According to DFT (r2SCAN), TmIr3B2 in P6/mmm has an ε′(633 nm) of 8.6 and an imaginary permittivity ε″ at 633 nm of 16.

At the DFT (r2SCAN) level, Ag8Zn2Ga in C2/m shows an ε′(633 nm) of -18 and an imaginary permittivity ε″ at 633 nm of 6.8.

According to DFT (r2SCAN), IrCu2 in P-3m1 has an ε′(633 nm) of -13 and an imaginary permittivity ε″ at 633 nm of 28.

At the DFT (r2SCAN) level, Ca2Ni4ZnSn3 in P-4m2 shows an ε′(633 nm) of -6.0 and an imaginary permittivity ε″ at 633 nm of 11.